Computed values

Q: What does HSEsol+SOC give for rhombohedral Ba2LaO6Ta [R-3]?
A: The calculated band gap is 5.1 eV.